Calculated properties

CCSD(T)//ωB97X-D3(BJ) gives heterolytic Rh–allyl cleavage in gas-phase Rh(allyl)(CO)2 under electron impact, e⁻ + Rh(allyl)(CO)2 → Rh(CO)2⁻ + allyl⁺ + e⁻ (remark: not checked against measurements) a thermochemical threshold energy at 0 K of 9.35 eV.
r2SCAN meta-GGA predicts that a Ga atom (bonded to 4 O and 1 H; to 5 O without the defect; 1.90 Å from the defect) at an O vacancy holding one H (charge -1; as H on metal; the missing O was bonded to 2 Ga and 2 Zn; nearest metals Ga at 1.6 Å, Ga at 2.1 Å, Zn at 2.4 Å, Zn at 3.3 Å and Zn at 3.4 Å) in gallium zinc oxide (amorphous, 2 Ga per 1 Zn) (remark: not checked against measurements; a learned potential made the glass; metals trap two of the electrons; includes a lasting rearrangement of the glass; without the cell's charged background, about 0.2 eV higher per unit of positive charge; with the core hole its sign may differ) has an initial-state Ga 1s binding-energy shift (relative to its element's mean in the defect-free film) of 0.29 eV and an initial-state Ga 1s binding-energy shift (relative to the same atom without the defect) of 0.51 eV.
r2SCAN+rVV10 + transition-state theory with a kT/h prefactor gives threefold-coordinated Si atom bonded to two Si and one O, close to the HfO2/Si(001) interface (0.4 Å into the Si from interface 1, the upper (001) face of Si against HfO2, total charge 0, reaction: Si-H + H2O → Si-OH + H2) (remark: one path at one site in one model; more than one step, with one saddle converged; not checked against measurements) a log10 of the zero-point-corrected reverse rate per second (at 125 °C) of -13.3 and a log10 of the zero-point-corrected reverse rate per second (at 400 °C) of -2.3.
binary-encounter-Bethe (BEB) theory on G0W0 levels//ωB97X-D3(BJ) gives gaseous SeH(NHMe) (name: hydrido(methylamido)selenium) (remark: not checked against measurements) an electron-impact ionization rate coefficient (Maxwellian electrons, kT = 2 eV) of 4.4e-16 m³/s, an electron-impact ionization rate coefficient (Maxwellian electrons, kT = 3 eV) of 3e-15 m³/s, an electron-impact ionization rate coefficient (Maxwellian electrons, kT = 5 eV) of 1.7e-14 m³/s and an electron-impact ionization rate coefficient (Maxwellian electrons, kT = 10 eV) of 8.1e-14 m³/s.
r2SCAN+rVV10 gives the band of the N-C stretch of CH2 bonded to C and N (mixed with the rock of CH3 bonded to C; the 2nd highest in wavenumber of 4 such; one mode per cell) at the reacting site after the step Hf(NEtMe)4 → Hf(NEtMe)3* + NEtMe* on bare β-Si3N4(0001) (1.5 nm² cell) (remark: such values missed their lab check in r2SCAN+rVV10; the product may have lower forms) a harmonic wavenumber of 1029 cm-1.
RPBE//rev-vdW-DF2 predicts that SiH2I2* dissociation into SiHI2* and H* on Si-terminated TaSi2(10-12) with 7.9 preadsorbed Br atoms per nm² (A = 1.53 nm²) (remark: the surface itself rearranges; an adsorbed state may be short-lived; it may split as it lands; the layer has a lower arrangement that the search missed; the layer rearranges into a higher form than its reference, and a lower one may exist; may include a further rebuilding of the surface; the barrier may be far too high, as the top wasn't joined to the reactant; no saddle, as the path falls straight to the products; the reactant is unbound in this method, so this means little) has an energy of the proposed path's top above the adsorbed reactant of 3.43 eV.
r2SCAN ΔSCF on r2SCAN+rVV10 geometries gives an O atom (bonded to C; accepting an H bond from O) of intact adsorbed RuCpEt(CO)2 on ZrO2(-111) (monoclinic, hydroxylated, bridging OH at 4.5 nm⁻²) (θ = 0.75 nm⁻²) (remark: its lab check passed, but had no case like this) a core-level O 1s binding energy (from the vacuum level of the adsorbate-free surface, calibrated to one measured line) of 538.51 eV, a core-level O 1s binding-energy shift (relative to the substrate's own line) of 3.85 eV, an initial-state part of the O 1s shift (relative to the substrate's own line) of 3.06 eV and a final-state (screening) part of the O 1s shift (relative to the substrate's own line) of 0.79 eV.
collision-limit rate theory on PBE0-D3(BJ)//ωB97X-D3(BJ) predicts that the gas-phase ligand-exchange reaction TaHBr4 + BH3 → TaH2Br3 + BH2Br (remark: not checked against measurements; no saddle was found, and the real rate may be far lower) has a log10 of an upper bound on the rate constant in cm³ molecule⁻¹ s⁻¹ (100 °C, high-pressure limit) of -15.7, a log10 of an upper bound on the rate constant in cm³ molecule⁻¹ s⁻¹ (200 °C, high-pressure limit) of -14.1, a log10 of an upper bound on the rate constant in cm³ molecule⁻¹ s⁻¹ (300 °C, high-pressure limit) of -13.1 and a log10 of an upper bound on the rate constant in cm³ molecule⁻¹ s⁻¹ (400 °C, high-pressure limit) of -12.3.
PBEsol + non-self-consistent spin-orbit coupling on rescaled r2SCAN geometries gives an isolated [0001] wire in vacuum, 0.82 nm in diameter, of hexagonal IrAl3 in P63/mmc (27 atoms per unit cell, composition Al20Ir7, T = 300 K, transport along the wire axis) (remark: not checked against measurements; partly reconstructed from the ideal cut) a ballistic conductance (Fermi level shifted by -0.2 eV) of 1.70 G₀, a ballistic conductance (Fermi level shifted by -0.1 eV) of 2.27 G₀, a ballistic conductance (Fermi level shifted by +0.1 eV) of 2.83 G₀ and a ballistic conductance (Fermi level shifted by +0.2 eV) of 2.99 G₀.
HSE06-D3(BJ)//r2SCAN+rVV10 with a ωB97M-V cluster correction predicts that the etch step (*O)3SiF + HF(g) + iPrOH(g) → (*O)2SiF2 + *OH + CH3(CH(CH3)(OH))(g) (HF breaking the Si-O back bond, with iPrOH as the proton's relay) on a-SiO2 surface with OH coverage of 4.1 nm⁻² (reacting Si: initial d(Si-F) = 1.58 Å, d(Si-O) = 1.60, 1.61, 1.63 Å, 1.61 Å bond broken, 1.45 nm² supercell) (remark: r2SCAN+rVV10 missed its lab check on barriers; a higher saddle may lie on the way; one patch of a glass that a learned potential made; one site of one small amorphous model; the reference surface relaxed to a lower form; the surface is metastable, as it has a lower form) has an activation barrier (from the adsorbed state) of 1.07 eV.
r2SCAN meta-GGA predicts that an O atom (bonded to 1 In and 2 Ga; 3.28 Å from the defect) at an O vacancy holding one H (charge -1; as H on metal; the missing O was bonded to 1 In and 2 Ga; nearest metals Ga at 1.7 Å, Ga at 1.9 Å, In at 2.2 Å, In at 3.2 Å and Ga at 3.5 Å) in indium gallium oxide (amorphous, 1 In per 2 Ga) (remark: such values missed their lab check; a learned potential made the glass; the structure isn't a minimum in HSE06; metals trap two of the electrons, and in HSE06 such forms are almost never as stable as charge +1; the sign means little, as η is near 1) has a quadrupole coupling C_Q of ¹⁷O of 3.99 MHz and a field-gradient asymmetry η of 0.94.
HSE06 on r2SCAN geometries gives an In atom (bonded to 6 O at 2.10 to 2.50 Å) in amorphous In-Zn oxide (In:Zn = 2:1) (defect-free, quenched sample 5) (remark: such values missed their lab check, which had only other elements; a learned potential made the glass) a quadrupole coupling C_Q of ¹¹⁵In of -236 MHz.
HSE06 on r2SCAN geometries predicts that an In atom (bonded to 5 O; to 6 O without the defect; 2.38 Å from the defect) at an O vacancy (charge 0; the missing O was bonded to 3 In and 2 Zn; nearest metals Zn at 1.6 Å, In at 1.9 Å, In at 2.4 Å, Zn at 2.4 Å and In at 2.7 Å) in indium zinc oxide (amorphous, 1 In per 2 Zn) (remark: such values missed their lab check, which had only other elements; a learned potential made the glass; includes a lasting rearrangement of the glass; the sign means little, as η is near 1) has a quadrupole coupling C_Q of ¹¹⁵In of 234 MHz.
HSE06 hybrid DFT gives interstitial O near the interface of Al2O3 on Ge(001) (6.3 Å into the amorphous Al2O3 from interface 2, the lower (001) face of Ge against Al2O3, bonded to 1 Al + 1 O at charge 0, Fermi level at the VBM of Ge, against O2 molecules) (remark: one site in one model; not checked against measurements) a formation energy (charge 0) of 1.68 eV.
r2SCAN meta-GGA predicts that a Ga atom (neighbours O at 1.84, 1.88 and 1.88 Å; H at 1.54 Å; nearest metal Ga at 2.96 Å; 1.54 Å from the defect) at an O vacancy holding one H (charge -1; as H on metal; the missing O was bonded to 1 In and 2 Ga; nearest metals Ga at 1.7 Å, In at 1.8 Å, Ga at 2.1 Å, Ga at 3.0 Å and Ga at 3.5 Å) in non-crystalline In–Ga–Zn oxide with [In]:[Ga]:[Zn] = 2:3:1 (remark: not checked against measurements; a learned potential made the glass; the structure isn't a minimum in HSE06; metals trap two of the electrons, and in HSE06 such forms are almost never as stable as charge +1; includes a lasting rearrangement of the glass; without the cell's charged background, about 0.2 eV higher per unit of positive charge; with the core hole its sign may differ) has an initial-state Ga 1s binding-energy shift (relative to its element's mean in the defect-free film) of 0.36 eV and an initial-state Ga 1s binding-energy shift (relative to the same atom without the defect) of 0.10 eV.
rev-vdW-DF2 predicts that an ordered monolayer of the aminosilane C12H29NSi (O-H* + R-SiMe2(NMe2) → O-SiMe2R* + HNMe2, R = octyl) on OH-terminated 4H-SiC(0001), one OH per outermost Si atom (remark: this kind of calculation missed its lab check; on the hexagonally stacked one of this polytype's two terraces) has a packing density with the lowest energy per molecule (out of 2.04, 2.44 and 3.05) of 2.04 molecules/nm².
r2SCAN+rVV10 gives perovskite CaTiO3 with 6 Nd for Ca and 6 Al for Ti in 8 formula units (one quasi-random cell, stress-free, space group Pm) (remark: not checked against measurements) an effective coordination number of Nd of 9.5, a largest displacement of Nd from its ideal site of 0.15 Å, a mean bond length of Al of 1.899 Å, a shortest bond of Al of 1.872 Å, an effective coordination number of Al of 6 and a largest displacement of Al from its ideal site of 0.05 Å.
LAK on r2SCAN geometries predicts that an O atom (bonded to 2 Ga and 2 Zn; 3.06 Å from the defect) at an O vacancy with one H 3.6 Å away (charge -1; as H on metal; the missing O was bonded to 4 Zn; the metals nearest to the vacant site are Zn at 1.6 Å, In at 1.6 Å, Zn at 1.9 Å, Zn at 3.3 Å and Zn at 3.5 Å) in amorphous In-Ga-Zn oxide (In:Ga:Zn = 1:3:6) (remark: such values missed their lab check; a learned potential made the glass; metals trap two of the electrons, and in HSE06 such forms are almost never as stable as charge +1; the sign means little, as η is near 1) has a quadrupole coupling C_Q of ¹⁷O of -3.18 MHz.
r2SCAN meta-GGA predicts that a lithium-on-titanium substitution in hexagonal TiB2 (titanium diboride) in P6/mmm (chemical-potential range limited by precipitation of the pure elements or by vacancies forming spontaneously, without other compounds as competing phases) (remark: not checked against measurements; may not be converged with the cell's size) has a solution energy (Ti-rich, Li from bulk Li) of 3.07 eV and a solution energy (B-rich, Li from bulk Li) of -0.30 eV.
r2SCAN+rVV10 predicts that Zn/Ti co-substituted wurtzite AlN with cation-site fractions of 8.33% Zn and 8.33% Ti ((0001)-oriented film at 0% epitaxial strain, biaxial, one Al40Zn4Ti4N48 special quasirandom structure, uniform switching through the hexagonal layered (h-BN-type) phase) has a volume per cation site (at the transition state) of 19.01 Å³, a c/a ratio (at the transition state) of 1.421 and a computed band gap (at the transition state) of 1.43 eV.
r2SCAN ΔSCF on r2SCAN+rVV10 geometries gives a C atom (in C12H27HfO3; bonded to O and 3 C; one of 3 alike) of reacted Hf(OtBu)4 (split into C12H27HfO3 (on O) and C4H9O (on Mo)) on Mo(110) with half a monolayer of O adsorbed at three-fold hollows in a (2×1) pattern (θ = 0.55 nm⁻²) (remark: not checked against measurements; other products may be lower) a core-level C 1s binding-energy shift (relative to C bonded to O and 3 C in gaseous Hf(OtBu)4, after adding the adsorbate-free surface's work function) of -0.35 eV, an initial-state part of the C 1s shift (relative to C bonded to O and 3 C in gaseous Hf(OtBu)4, after adding the adsorbate-free surface's work function) of 0.93 eV and a final-state (screening) part of the C 1s shift (relative to C bonded to O and 3 C in gaseous Hf(OtBu)4, after adding the adsorbate-free surface's work function) of -1.28 eV.
DFT-LDA predicts that sphalerite-structure AlN:(Be,Si) with 4.17 at.% Be and 4.17 at.% Si relative to all cations (relaxed lattice parameters and positions (zero stress), one Al44Be2Si2N48 SQS, no configurational averaging) (remark: not checked against measurements) has an energy relative to the wurtzite phase of 48.8 meV per formula unit.
r2SCAN+rVV10//rev-vdW-DF2 gives the reaction Si2H6* → 2 SiH3* on Co/Si-terminated CoSi(100) precovered with 0.6 iPr-dad per nm² (1.56 nm² cell, iPr-dad: 1,4-diisopropyl-1,4-diazabutadiene) (remark: the same calculation in rev-vdW-DF2 missed its lab check on clean surfaces' barriers; the energy of spin polarization is rev-vdW-DF2's; the slab's lower magnetic state isn't used) a reverse activation barrier from the separately adsorbed products of 1.52 eV.
B3LYP-D4/C-PCM with 12 explicit outer waters gives the [Au(CH2N5)2]⁻ anion in water (linear, singlet, ligand bound by 2 ring N; ligand, in any protonation state: 5-aminotetrazolate) a mean bond length from Au to the ligand's ring N of 2.026 Å, a number of hydrogen bonds donated to the outer waters of 1 and a number of hydrogen bonds accepted from the outer waters of 8.